With GFN1-xTB (tight binding), we obtain for Sb on the Si site (Sb(Si)) (next to 3 Ge and 1 Si) in Si₅Ge₃ (P4̄3m) (10% Sb-doped) a calculated gap between filled and empty levels of 0.000 eV.